First-principles data

Sr₂ZnO₂I₂ [I4/mmm, tetragonal]; r2SCAN+rVV10; density ρ 5.37 g/cm³; decomposition energy (negative if stable) 18 meV atom⁻¹; cohesive energy Ec 4.22 eV atom⁻¹
Ba₃Cu₂Mn₄S₈ [C2/m, monoclinic]; r2SCAN meta-GGA; formation energy per atom -1.39 eV atom⁻¹